ωB97X-D3(BJ) gives gaseous CrO2Br2⁻ (doublet, anion of: dibromodioxochromium) a q<sub>Hirshfeld</sub>(Cr) of 0.50 e, a Hirshfeld charge on each O atom of -0.40 e, a Hirshfeld charge on each Br atom of -0.35 e, a Hirshfeld N<sub>α</sub> − N<sub>β</sub> for the Cr atom of 1.02, a Hirshfeld spin population per O atom of -0.05 and a Hirshfeld spin population per Br atom of 0.04. ωB97X-D3(BJ) predicts that gaseous Cr(acac)2 (name: bis(acetylacetonato)chromium) has a q<sub>Hirshfeld</sub>(Cr) of 0.51 e, a Hirshfeld charge on each acetylacetonato ligand of -0.26 e, a Hirshfeld N<sub>α</sub> − N<sub>β</sub> for the Cr atom of 3.74 and a Hirshfeld spin population on each acetylacetonato ligand of 0.13. ωB97X-D3(BJ) gives gaseous Cr(CO)2⁺ (sextet, cation of: dicarbonylchromium) a q<sub>Hirshfeld</sub>(Cr) of 0.58 e, a charge per CO ligand (Hirshfeld) of 0.21 e, a Hirshfeld N<sub>α</sub> − N<sub>β</sub> for the Cr atom of 4.72 and a net spin population on each carbon monoxide ligand by Hirshfeld partitioning of 0.14. ωB97X-D3(BJ) predicts that gaseous CrOCl4⁺ (doublet, rearranged, cation of: tetrachlorooxochromium) has a q<sub>Hirshfeld</sub>(Cr) of 0.68 e, a q<sub>Hirshfeld</sub>(O) of -0.13 e, a lowest Hirshfeld partial charge on any Cl atom of -0.01 e, a maximum Cl partial atomic charge (Hirshfeld) of 0.25 e, a Hirshfeld N<sub>α</sub> − N<sub>β</sub> for the Cr atom of 0.98 and a Hirshfeld N<sub>α</sub> − N<sub>β</sub> for the O atom of -0.16. ωB97X-D3(BJ) gives gaseous CrI2⁻ (sextet, anion of: chromium diiodide) a q<sub>Hirshfeld</sub>(Cr) of 0.01 e, a Hirshfeld charge on each I atom of -0.51 e, a Hirshfeld N<sub>α</sub> − N<sub>β</sub> for the Cr atom of 4.77 and a Hirshfeld spin population per I atom of 0.11. ωB97X-D3(BJ) predicts that gaseous CrBr2⁺ (quartet, cation of: chromium dibromide) has a q<sub>Hirshfeld</sub>(Cr) of 0.81 e, a Hirshfeld charge on each Br atom of 0.10 e, a Hirshfeld N<sub>α</sub> − N<sub>β</sub> for the Cr atom of 3.32 and a Hirshfeld spin population per Br atom of -0.16. ωB97X-D3(BJ) gives gaseous CrO2(OH)2 (name: dihydroxodioxochromium) a q<sub>Hirshfeld</sub>(Cr) of 0.83 e, a Hirshfeld net atomic charge of each oxygen atom bonded only to the central chromium atom of -0.28 e and a Hirshfeld q(OH) per ligand of -0.13 e. ωB97X-D3(BJ) gives gaseous CrS3⁺ (doublet, rearranged, cation of: chromium trisulfide) a q<sub>Hirshfeld</sub>(Cr) of 0.63 e, a lowest Hirshfeld partial charge on any S atom of 0.10 e, a maximum S partial atomic charge (Hirshfeld) of 0.14 e, a Hirshfeld N<sub>α</sub> − N<sub>β</sub> for the Cr atom of 3.35, a minimum Hirshfeld spin population on any S atom of -1.25 and a maximum Hirshfeld N<sub>α</sub> − N<sub>β</sub> on one S atom of -0.53. ωB97X-D3(BJ) predicts that gaseous CrF3 (name: chromium trifluoride) has a q<sub>Hirshfeld</sub>(Cr) of 0.83 e, a Hirshfeld charge on each F atom of -0.28 e, a Hirshfeld N<sub>α</sub> − N<sub>β</sub> for the Cr atom of 2.88 and a Hirshfeld spin population per F atom of 0.04. ωB97X-D3(BJ) gives gaseous Cr(OH)2⁺ (quartet, cation of: dihydroxochromium) a q<sub>Hirshfeld</sub>(Cr) of 1.06 e, a Hirshfeld q(OH) per ligand of -0.03 e, a Hirshfeld N<sub>α</sub> − N<sub>β</sub> for the Cr atom of 3.06 and a net Hirshfeld spin on each coordinated OH group of -0.03. ωB97X-D3(BJ) gives gaseous CrCp (name: (cyclopentadienyl)chromium) a q<sub>Hirshfeld</sub>(Cr) of 0.36 e, a Hirshfeld charge on the Cp ligand of -0.37 e, a Hirshfeld N<sub>α</sub> − N<sub>β</sub> for the Cr atom of 4.72 and a Cp spin population (Hirshfeld) of 0.28. ωB97X-D3(BJ) predicts that gaseous CrS3⁻ (doublet, anion of: chromium trisulfide) has a q<sub>Hirshfeld</sub>(Cr) of 0.27 e, a Hirshfeld charge on each S atom of -0.42 e, a Hirshfeld N<sub>α</sub> − N<sub>β</sub> for the Cr atom of 2.08 and a Hirshfeld spin population per S atom of -0.36. ωB97X-D3(BJ) gives gaseous CrO2Cl⁺ (singlet, cation of: chlorodioxochromium) a q<sub>Hirshfeld</sub>(Cr) of 1.08 e, a Hirshfeld charge on each O atom of -0.09 e and a q<sub>Hirshfeld</sub>(Cl) of 0.10 e.